DFT-r2SCAN run on Ti2CoNiIr2Ga2 [P-4m2] finished: largest spin magnetic moment in an atom-centered sphere = 1.54 Bohr magnetons
DFT-r2SCAN run on CaAg2In5 [Immm] finished: Bader volume averaged over Ca sites = 17.2 Å^3, Bader volume averaged over Ag sites = 25.2 Å^3, Bader volume averaged over In sites = 25.6 Å^3
r2SCAN+rVV10 run on KBaInBr6 [P-31c, #163] finished: magnitude of the Ba quadrupole coupling constant = 36.9 MHz, highest zero-field quadrupole resonance frequency of the Ba nuclei = 18.5 MHz, Vzz(In) = -0.15 ×10²¹ V/m², (Vxx − Vyy)/Vzz at the In site = 0.00, magnitude of the In quadrupole coupling constant = 2.79 MHz, highest zero-field quadrupole resonance frequency of the In nuclei = 0.466 MHz
r2SCAN+U run on La3PuO7 [Cmcm] finished: Pu magnetic moment = 2.77 Bohr magnetons
r2SCAN+rVV10 run on Cs2PS4 [P21/m, #11] finished: 5p-projected electron count per Cs site in the occupied bands = 6.0, occupied Cs 5p band center relative to the Fermi level = -7.80 eV, 3p-projected electron count per P site in the occupied bands = 2.8, 3p-projected electron count per S site in the occupied bands = 4.7, occupied S 3p band center relative to the Fermi level = -2.17 eV
r2SCAN+rVV10 run on ZnInGaTeS3 [P1, #1] finished: C45 = -2.4 GPa, C46 = 2.0 GPa, C56 = 1.5 GPa
r2SCAN+rVV10 run on Sr5Bi2As [Pnma, #62] finished: average Sr Bader charge = 1.30 e, average Bi Bader charge = -2.05 e, average As Bader charge = -2.10 e
r2SCAN+rVV10 run on Ag2MnV2Te6 [C2/m, #12] finished: Vzz(Ag) = -3.47 ×10²¹ V/m², (Vxx − Vyy)/Vzz at the Ag site = 0.18, Vzz(Mn) = 2.00 ×10²¹ V/m², (Vxx − Vyy)/Vzz at the Mn site = 0.21, magnitude of the Mn quadrupole coupling constant = 15.9 MHz, highest zero-field quadrupole resonance frequency of the Mn nuclei = 4.73 MHz
r2SCAN+rVV10 run on LiCmPo2 [R-3m, #166] finished: net magnetisation = 0.00 μB per formula unit
r2SCAN+U run on CsSrFeF6 [Imma] finished: nearest-neighbour bond length d(Fe–F) = 1.92 Å, nearest-neighbour bond length d(Sr–F) = 2.35 Å, nearest-neighbour bond length d(Cs–F) = 2.97 Å
DFT-r2SCAN run on ZrNi4Ge2 [P42/mnm, #136] finished: nearest-neighbour bond length d(Ni–Ge) = 2.35 Å, nearest-neighbour bond length d(Zr–Ge) = 2.81 Å
DFT-r2SCAN run on Na3Dy3PaS8 [R-3m, #166] finished: V/N = 24.4 A^3/atom
DFT-r2SCAN run on Ca3Au4Ga7 [C2/m, #12] finished: real permittivity ε′ at 633 nm = -16, imaginary part of the relative permittivity at 633 nm = 23
DFT-r2SCAN run on Tc2Al [I4/mmm, #139] finished: 4d-projected electron count per Tc site in the occupied bands = 6.2, occupied Tc 4d band center relative to the Fermi level = -2.84 eV, 3p-projected electron count per Al site in the occupied bands = 2.2, occupied Al 3p band center relative to the Fermi level = -3.89 eV
r2SCAN+rVV10 run on CsPaSe2 [P21/m, #11] finished: Pa 6d contribution to N(EF) in states per eV per Pa atom = 0.31, Pa 5f contribution to N(EF) in states per eV per Pa atom = 1.52, Se 4p contribution to N(EF) in states per eV per Se atom = 0.028
DFT-r2SCAN run on M-fergusonite samarium tantalate finished: 5d-projected electron count per Sm site in the occupied bands = 1.1, centroid of the occupied Sm 5d PDOS (E_VBM = 0) = -2.80 eV, 5d-projected electron count per Ta site in the occupied bands = 2.4, centroid of the occupied Ta 5d PDOS (E_VBM = 0) = -3.35 eV, 2p-projected electron count per O site in the occupied bands = 4.9, centroid of the occupied O 2p PDOS (E_VBM = 0) = -2.07 eV